Nb7Mo(100) surface (space group I4/mmm), 11.5 Å film
functional: optB88-vdW
computed band gap: 0.00 eV

Ta2Nb9(001) surface (space group C2/m), 18.6 Å film
functional: HSE06 hybrid DFT
work function: 3.83 eV

Nb2V2C3 (space group R3m), substitutional manganese on the niobium site (6-fold site), 1 in 8
functional: HSE06 hybrid DFT
substitution energy: 3.96 eV

ordered Zr0.25Ti0.75Se2, neutral zirconium-on-titanium antisite defect in a sheet, 36-atom cell, from the pure elements
functional: SCAN+rVV10
remark: doubtful: it includes the strain energy of another functional's geometry
formation energy: -0.75 eV

Mg4Y3Cu2, (001)-oriented slab, about 8 Å thick (on the ordered crystal's own axes), with La for the outermost Y
functional: r2SCAN meta-GGA
work function: 2.83 eV

YCuMnTe3 (space group Cmcm), nanosheet, 2 layers
functional: HSE06 hybrid DFT
largest spin moment on one atom: 4.512 μB

InAl2P3 (space group P3m1), neutral phosphorus vacancy (site 4 of 6), 48-atom cell
functional: r2SCAN meta-GGA
computed widest gap near the Fermi level: 0.207 eV

PdFe4Ni2 (space group P-1)
functional: BEEF-vdW
magnetic moment: 1.78 μB per atom

elpasolite K2NaCuF6
functional: r²SCAN+SOC
remark: not the ground state
largest spin moment on one atom: 1.151 μB
largest orbital moment on one atom, in size: 0.071 μB

La2Cu4Zn3Ga (space group P-4m2), neutral Zn vacancy (4-fold site), 30-atom cell, from the pure elements
functional: r²SCAN+SOC
remark: doubtful: it includes the strain energy of another functional's geometry
formation energy: 1.05 eV

Sc3IrO (space group Cmcm), substitutional sulfur on the oxygen site, 1 in 6
functional: r2SCAN meta-GGA
density of states within about 0.4 eV of the Fermi level: 0.683 states/eV per atom

In5AlP6 (space group R3)
functional: PET-OMAD-S (machine-learned potential)
elastic Debye temperature: 302.4 K